Computed values

DFT-PBEsol gives BaHOBr (P3m1) a static dielectric constant ε0 of 10.6. DFT-PBEsol predicts that wurtzite ZnSe (P63mc) (biaxial ε∥ = -4.5%, (10-10) plane) has a static dielectric constant ε0 of 9.6. When unstrained ZnSe (F-43m) is measured, the static permittivity is 9.1 (unclamped). DFT-r2SCAN gives Rb2NaInF6 (I4/m) (biaxial ε∥ = +1.2%, (110) plane) (remark: doubtful) a static dielectric constant ε0 of 7.9. DFT-r2SCAN predicts that SrScTe3 (C2/m) has a static dielectric constant ε0 of 15.5. DFT-r2SCAN gives CsLiHfF6 (P312) a static dielectric constant ε0 of 5.8. DFT-PBEsol predicts that Na2HgBr2I2 (P1) has a static dielectric constant ε0 of 6.1. DFT-PBEsol gives α-rhombohedral B (ε_[11-20] = +2.25%, uniaxial) a static dielectric constant ε0 of 9.7. Experiment gives unstrained B (β-rhombohedral, R-3m) a static permittivity of 11.55 (DC). DFT-PBEsol gives monoclinic AlNbO4 (C2/m) (ε_[010] = +1.5%, uniaxial) a static dielectric constant ε0 of 13.8. Experimentally, unstrained AlNbO4 (C2/m) has a static permittivity of 12 (ceramic, microwave frequency).